Calculated properties

Compound; Space group; System; Functional; Remark; Result
Cu2CdSiTe2Se2; Fmm2; P on Si's site; r²SCAN+rVV10 with HSE06 band edges; -; "zero-phonon line energy E_ZPL for capture of a hole by the defect with charge 0 0.74 eV; reorganisation energy λ for hole capture by a centre of charge 0 0.19 eV; average phonon energy for hole capture in charge state 0 16 meV; Huang–Rhys factor S (lower bound, hole capture, q = 0) 12.1; classical barrier for nonradiative hole capture in charge state 0 0.38 eV; PL peak position for radiative hole capture by the 0 charge state 0.55 eV"
columbite-type magnesium metavanadate; -; Mg(i); r²SCAN with HSE06 band edges; further charges may be stable; "zero-phonon line energy E_ZPL for capture of a hole by the defect with charge +1 2.45 eV; reorganisation energy λ for hole capture by a centre of charge +1 0.40 eV; average phonon energy for hole capture in charge state +1 83 meV; Huang–Rhys factor S (lower bound, hole capture, q = +1) 4.8; classical barrier for nonradiative hole capture in charge state +1 2.63 eV; PL peak position for radiative hole capture by the +1 charge state 2.05 eV"
3C-silicon carbide; F-43m, No. 216; Mn(Si); DFT-HSE06; -; "zero-phonon line energy E_ZPL for capture of a hole by the defect with charge 0 1.16 eV; reorganisation energy λ for hole capture by a centre of charge 0 0.33 eV; average phonon energy for hole capture in charge state 0 80 meV; Huang–Rhys factor S (lower bound, hole capture, q = 0) 4.1; classical barrier for nonradiative hole capture in charge state 0 0.53 eV; PL peak position for radiative hole capture by the 0 charge state 0.83 eV"
Ga2 Se5; C2/m, No. 12; V(Se), 4i position, fractional coordinates 0.41, 0, 0.12; r²SCAN+rVV10 with HSE06 band edges; By its imaginary polar vibration the perfect crystal would distort at 0 K, and these numbers are for the undistorted form; "zero-phonon line energy E_ZPL for capture of a hole by the defect with charge -1 0.94 eV; reorganisation energy λ for hole capture by a centre of charge -1 0.73 eV; average phonon energy for hole capture in charge state -1 12 meV; Huang–Rhys factor S (lower bound, hole capture, q = -1) 61.4; classical barrier for nonradiative hole capture in charge state -1 0.01 eV"